Computed values

DD-PBE0 on HSE06 geometries predicts that Pb at the Zn position in ZnO (charge +1, spin 1/2, about C3v symmetry, nucleus: Zn with 4 O at 1.94 to 2.00 Å, 3.34 Å from the atom with the most spin, mean of 6 alike) (remark: the isotropic part lacks core polarization) has an a<sub>iso</sub>(⁶⁷Zn) of -1.41 MHz and a ⁶⁷Zn anisotropic hyperfine constant b (A∥ = a + 2b) of 0.24 MHz.